First-principles data

calcium orthogermanate [Fd-3m] by r2SCAN → G-modulus 71 GPa, Young's modulus (Y) 183 GPa
copper(II) sulfide [P-3m1] by r2SCAN → formation energy per atom -0.26 eV per atom [measured: CuS (covellite, P63/mmc): formation enthalpy -53.1 kJ/mol (298.15 K)]